{"compound": "gaseous AlMe2(NMe2)", "system": "name: (dimethylamido)dimethylaluminium", "method": "binary-encounter-Bethe (BEB) theory on Hartree-Fock orbitals with an ωB97M-V threshold", "remark": "not checked against measurements", "Maxwellian EII rate coefficient at kT_e = 2 eV [m³/s]": 5.4e-16, "Maxwellian EII rate coefficient at kT_e = 3 eV [m³/s]": 3.8e-15, "Maxwellian EII rate coefficient at kT_e = 5 eV [m³/s]": 2.3e-14, "Maxwellian EII rate coefficient at kT_e = 10 eV [m³/s]": 1.2e-13}
{"compound": "amorphous SiO2 with 4.1 OH per nm²", "system": "reaction Ru(PhEt)(Et-chd) → Ru(PhEt)* + Et-chd (Ru(PhEt)(Et-chd) = (1-ethyl-1,4-cyclohexadiene)(ethylbenzene)ruthenium) at a full inhibitor layer of (dimethylamino)trimethylsilane (bound by SiMe3(NMe2) + H* → SiC3H9* + C2H7N; 2.8 per nm²), 1.45 nm² cell, gas at 10 Pa", "method": "transition-state theory on r2SCAN+rVV10", "remark": "not checked against measurements; a higher saddle may lie on the way; from a constrained structure, not a true saddle; one patch of a glass that a learned potential made; the constraint may raise the top; the slab has a lower form; the top is only rough; with estimated vibrations", "log10 of the reaction probability per surface collision at 250 °C": -39.5}
{"compound": "Ir", "space_group": "Fm-3m", "system": "Ag replacing Ir at the coherent twin interface with (111) twin plane", "method": "RPBE on r2SCAN geometries", "remark": "not checked against measurements", "segregation energy at the site closest to the fault plane (negative = bound) [eV]": -0.152}
{"compound": "gas-phase reaction AlH(N(CH3)2)2 → AlH(N(CH3)2)(CH3N) + CH3", "method": "a collision-limit estimate on CCSD(T)//PBE0-D3(BJ) with Lindemann falloff", "remark": "not checked against measurements", "log10 of the upper limit to the rate constant in s⁻¹ at 300 °C in 100 Pa of N2": -13.2}